1. AgNi8In3 (R3m), at 5 GPa: r²SCAN change in cell volume -2.869 %
2. μ-Nb6Co7 (R-3m), at 20 GPa: r²SCAN change in cell volume -9.694 %
3. FeGaAl (I4mm), at 6 GPa: HSE change in cell volume -3.336 %
4. Au₅Cu₃ (I4mm), at 2 GPa: r²SCAN change in cell volume -1.250 %
5. AgInTe2 (I-42d), at 2 GPa: HSE change in cell volume -4.448 %
6. Ge2Sn3ZnO6 (P4mm), at 0.5 GPa: r2SCAN+rVV10 change in cell volume -1.521 %
7. Mn6Si3Ge (R3m), at 12 GPa: GGA-PBEsol change in cell volume -5.468 %
8. ScFe₂Ga₄ (I4/mmm), at 6 GPa: GGA-PBEsol change in cell volume -4.173 %